- CsRb3I2Br2 [I4/mmm]: DFT-PBE average electron effective mass 0.38 m₀
- SrPbZrTiO₆ [Pmm2, orthorhombic], under uniaxial strain of -3% in the [001] direction: DFT-PBE (remark: doubtful) average electron effective mass 0.79 m₀
- NaCuS [P4/nmm, tetragonal], +1% biaxial strain parallel to (001): DFT-r2SCAN average electron effective mass 0.18 m₀
- lithium niobite (LiNbO₂) [P6₃/mmc, hexagonal], +1% biaxial strain parallel to (0001): DFT (LDA) average electron effective mass 1.59 m₀
- α-titanium nitride bromide: r2SCAN+rVV10 (remark: doubtful) average electron effective mass 0.39 m₀
- metatelluric acid (H₂TeO₄) [P2₁2₁2₁, orthorhombic], -1.5% biaxial strain parallel to (001): r2SCAN+D3(BJ) average electron effective mass 0.56 m₀
- Pb₂AsVO₆ [Amm2, orthorhombic]: WC average electron effective mass 2.09 m₀
- cubic potassium hexachlorotellurate [Fm3̄m, cubic], at 4 GPa: DFT (LDA) average electron effective mass 0.39 m₀
- SnSiO₄ [P2, monoclinic]: DFT-r2SCAN average electron effective mass 0.48 m₀
- HfZrO4 [Cmmm]: DFT-PBE (remark: doubtful) average electron effective mass 0.86 m₀
- lithium niobate-type magnesium titanate: DFT-PBEsol average electron effective mass 1.79 m₀
- MgCd2ZnS4 [P3m1], -1% uniaxial strain along [1-100]: mBJ average electron effective mass 0.30 m₀
- hafnium germanate (HfGeO₄) [P4̄m2, tetragonal]: DFT-PBE average electron effective mass 0.24 m₀
- Sn₃GeO₈ [Cmmm, orthorhombic], under uniaxial strain of +2% in the [010] direction: DFT-PBEsol average electron effective mass 0.18 m₀
- Hf₃Si₃N₈ [P6̄, hexagonal], in the Ge₃Si₃N₈ lattice: DFT-PBE average electron effective mass 0.45 m₀
- BaSrHfPbO₆ [Pmm2, orthorhombic]: DFT-r2SCAN (remark: doubtful) average electron effective mass 0.30 m₀
- α-quartz germanium dioxide [P3₁21, trigonal]: DFT (LDA) average electron effective mass 0.43 m₀
- ZrTi₃O₈ [C222, orthorhombic], under uniaxial strain of +1.5% in the [010] direction: DFT-PBE average electron effective mass 0.71 m₀
- Li2TiSiO5 [P4/nmm]: DFT-r2SCAN average electron effective mass 2.30 m₀
- RbAgI₂ [P3̄m1, trigonal]: PBE+D3(BJ) average electron effective mass 0.24 m₀
- GeSi₃O₈ [C2/m, monoclinic], +2% [001] uniaxial strain, lateral dimensions fixed: DFT-r2SCAN average electron effective mass 0.46 m₀
- rutile titanium dioxide [P4₂/mnm, tetragonal]: DFT-PBEsol (remark: doubtful) average electron effective mass 0.82 m₀; vs lab value: TiO2 (anatase, I41/amd): electron mass 1 m_e (smallest effective mass, slightly oxygen-deficient)
- Ge₅SiN₈ [R3̄m, rhombohedral]: PBE+D3(BJ) average electron effective mass 0.40 m₀
- SiGe₂N₄ [P2₁/m, monoclinic]: DFT (LDA) average electron effective mass 0.38 m₀
- cubic hafnium oxide [Fm3̄m, cubic]: AM05 average electron effective mass 0.80 m₀
- rhombohedral molybdenum disulfide, under uniaxial strain of +2.4% in the [112̄0] direction: DFT (LDA) (remark: doubtful) average electron effective mass 0.65 m₀; vs lab value: MoS2 (P63/mmc): electron mass 0.85 m_e (approximate, electron-doped surface layer, density of order 1e13 cm-2, ARPES)
- MgLa₂O₄ [I4/mmm, tetragonal], -0.8% biaxial strain parallel to (001): LAK average electron effective mass 0.56 m₀
- SrPbF₄ [R3̄m, rhombohedral]: DFT-PBEsol average electron effective mass 0.61 m₀
- CdZnTe₂ [P4̄m2, tetragonal], -2% biaxial strain parallel to (001): PW91 average electron effective mass 0.07 m₀
- rubidium bromide (RbBr) [Fm3̄m, cubic], in the KBr lattice: DFT-r2SCAN average electron effective mass 0.36 m₀
- FeSi-type OsSi [P213]: DFT-PBEsol average electron effective mass 2.05 m₀
- ScAlO3 [Pm-3m]: DFT-PBEsol average electron effective mass 0.59 m₀